compound	system	functional	remark	segregation energy from a substitutional site in bulk NiSi (negative if bound) (most stable site) [eV]
C substituting for Si at the (110) twin boundary in MnP-type NiSi	one solute atom per 0.68 nm²	DFT (r2SCAN)	not checked against measurements; the solute relaxes over 1 Å off that site	-0.52